Simulation summary

Within DFT-r2SCAN, WCoB (space group Pnma) is found to have a states at the Fermi level per eV per atom of its element (W 5d) of 0.21, a states at the Fermi level per eV per atom of its element (Co 3d) of 0.33 and a states at the Fermi level per eV per atom of its element (B 2p) of 0.033.

Ca2CrF8 (space group P-1) was studied in r2SCAN+U, where its formation energy equals -3.5 eV/atom.

Within DFT-r2SCAN, AmZn3P3 (space group Cmcm) is found to have a states at the Fermi level per eV per atom of its element (Am 6d) of 0.12, a states at the Fermi level per eV per atom of its element (Am 5f) of 1.45, a states at the Fermi level per eV per atom of its element (Zn 3d) of 0.014 and a states at the Fermi level per eV per atom of its element (P 3p) of 0.32.

Within DFT-r2SCAN, Sr2LaNbN4 (space group Pmn2_1) is found to have an electron mass (along c) of 0.60 m_e, an electron mass (along b) of 1.0 m_e and an electron mass (along a) of 1.6 m_e.